Calculated properties

BEEF-vdW gives rhombohedral Mn5Al8 (remark: doubtful: it includes the strain energy of another functional's geometry) a ΔHf of -0.16 eV atom⁻¹. In the lab, Mn5Al8 (R3m) shows a formation enthalpy of -40.8 kcal/mol (298 K). GAM predicts that the (110) surface of V3Ir (Fm-3m) (4.2 Å film) has a WF of 4.45 eV. AM05 predicts that a neutral Al-on-Co antisite in Rh2CoAl4 (P4/mmm) (28-atom cell) has a N(E) within ~0.4 eV of EF of 0.415 states/eV per atom, a DOS spin polarization near EF of 3.54 %, a cell spin magnetic moment of 0.904 Bohr magnetons and a largest local spin magnetic moment μ_spin of 0.410 Bohr magnetons. PET-OMat-S (machine-learned potential) gives neutral antisite cadmium on the zinc sublattice (Cd_Zn) (site 2 of 2) in Mg3CdZn2Se6 (Cm, no. 8) (36-atom host supercell, chemical potentials taken from the elemental phases) a ΔEf of 0.13 eV.